{"compound": "In4PAsSb2", "space_group": "Fmm2", "method": "r2SCANh", "calculated band gap [eV]": 0.38}
{"compound": "AgScSe2", "space_group": "P3m1", "method": "MGGAC", "calculated band gap [eV]": 1.73}
{"compound": "LaCo4B", "space_group": "P6/mmm", "system": "spins ferromagnetic", "method": "HSE06 hybrid DFT", "calculated band gap [eV]": 0.00}
{"compound": "SnSeTe", "space_group": "Immm", "system": "at 4.5 GPa", "method": "HSE06+D3(BJ)", "calculated band gap [eV]": 0.00}